Computed values

| compound | symmetry | method | result |
|---|---|---|---|
| WSi2B2(010) | Aea2 | DFT-r2SCAN | surface energy 1.88 J m-2 |
| AlFe2O4 | C2/c | r2SCAN+U | calculated band gap 0.75 eV |
| RuTlO4 | Imma | DFT-r2SCAN | total magnetic moment per atom 0.00 μ_B/atom |
| MoGd2O5 | C2/m | DFT-r2SCAN | formation energy per atom -3.17 eV/atom |